crystal & space group & theory & result \\
\hline
RbRuF6 & R-3m & HSE06 & computed direct band gap 3.93 eV; computed E$_g$^SOC 3.83 eV \\
RbPbAsO$_4$ & Pnma & HSE06 & computed direct band gap 4.93 eV \\